Calculations on a neutral Zn vacancy in Ga4 Y3 Zn4 (C2/m, no. 12) (33-site supercell, all Δμ = 0 relative to the elemental phases) with HSE06 (remark: doubtful: it includes the strain energy of another functional's geometry) yield a formation energy of 1.33 eV.
Calculations on Mo3 Nb2 Ta1 (Pmma, no. 51) with HSE06 (remark: doubtful: it includes the strain energy of another functional's geometry) yield an E_form of -0.09 eV per atom.
Calculations on a (100) slab of Pd3 W1 (~9 Å thick ({0001} of the parent hexagonal lattice), outermost Pd replaced by Pt) with r²SCAN yield a density of electronic states g(E) within roughly 0.2 eV on either side of the Fermi level of 0.630 states/eV per atom.
Calculations on the (11-20) Co1 Fe1 Ni3 surface (R3m, no. 160) (7.4 Å thick film) with LDA (remark: doubtful: it includes the strain energy of another functional's geometry) yield a surface formation energy of 3.38 J/m2.